Calculated properties

Crystal & Space group & Method & Remark & Result \\
\hline
tetragonal Ac$_2$CuO$_4$ & I4/mmm & r2SCAN+rVV10 & - & largest site-resolved magnetic moment 0.50 Bohr magnetons; magnetization 0.00 T; energy gain of the FM state over the most stable alternative spin configuration -97 meV per magnetic atom \\
CoMnFeTaO6 & R3 & r2SCAN & - & largest site-resolved magnetic moment 4.04 Bohr magnetons; magnetization 0.00 T; energy gain of the FM state over the most stable alternative spin configuration -77.4 meV per magnetic atom \\
MnO2H & C2/m & r2SCAN & - & largest site-resolved magnetic moment 3.25 Bohr magnetons; magnetization 0.00 T; energy gain of the FM state over the most stable alternative spin configuration -60 meV per magnetic atom \\
tetragonal RbF$_2$ & I4/mmm & PBE0 & - & largest site-resolved magnetic moment 0.48 Bohr magnetons; magnetization 0.00 T; energy gain of the FM state over the most stable alternative spin configuration 0.0 meV per magnetic atom \\
Ca2FeCrO6 & P21/c & r2SCAN & - & largest site-resolved magnetic moment 3.00 Bohr magnetons; magnetization 0.00 T; unsigned degree of spin polarisation at E$_F$ 0.0 %; energy gain of the FM state over the most stable alternative spin configuration -39 meV per magnetic atom \\
tetragonal MnCu$_4$Te$_4$ & I$\bar{4}$2m & r2SCAN & - & largest site-resolved magnetic moment 4.02 Bohr magnetons; magnetization 0.20 T; unsigned degree of spin polarisation at E$_F$ 31 %; energy gain of the FM state over the most stable alternative spin configuration 25 meV per magnetic atom \\
MgMnAu2 & Fm-3m & r2SCAN & the magnetic order is undecided & largest site-resolved magnetic moment 4.23 Bohr magnetons; magnetization 0.74 T; unsigned degree of spin polarisation at E$_F$ 26 %; energy gain of the FM state over the most stable alternative spin configuration 2 meV per magnetic atom \\
tetragonal CoMn$_2$AsN & I4/mcm & r2SCAN & - & largest site-resolved magnetic moment 3.29 Bohr magnetons; magnetization 0.00 T; unsigned degree of spin polarisation at E$_F$ 0.0 % \\
cubic Al$_7$Co$_{16}$Fe$_9$ & Fm$\bar{3}$m & r2SCAN & - & largest site-resolved magnetic moment 3.01 Bohr magnetons; magnetization 1.44 T; unsigned degree of spin polarisation at E$_F$ 98 %; energy gain of the FM state over the most stable alternative spin configuration 71 meV per magnetic atom \\
cubic MnSr$_2$GeO$_6$ & Fm$\bar{3}$m & r2SCAN+U & - & largest site-resolved magnetic moment 2.57 Bohr magnetons; magnetization 0.00 T; energy gain of the FM state over the most stable alternative spin configuration -14 meV per magnetic atom \\
monoclinic Na$_2$FeSO$_4$F$_2$ & C2/c & r2SCAN & - & largest site-resolved magnetic moment 3.36 Bohr magnetons; magnetization 0.00 T; energy gain of the FM state over the most stable alternative spin configuration -4 meV per magnetic atom \\
hexagonal Co$_2$SrH$_6$ & P6$_3$/mcm & r2SCAN & the magnetic order is undecided & largest site-resolved magnetic moment 0.92 Bohr magnetons; magnetization 0.28 T; unsigned degree of spin polarisation at E$_F$ 52 %; energy gain of the FM state over the most stable alternative spin configuration 0.0 meV per magnetic atom \\